Calculated properties

Ta2O5 (space group Cmmm) by r2SCAN+D3(BJ) → static ε_r 204 [experiment: Ta2O5 (phase not stated): static permittivity = 25 (bulk material)]
ordered Mg0.25Hg0.5Zn0.25Te (space group R3m) by r²SCAN → V/N 33 Å3/atom